First-principles data

At the HISS+SOC level, Cs2PbF6 (space group P-3m1) shows an electron effective mass of 0.97 m_e.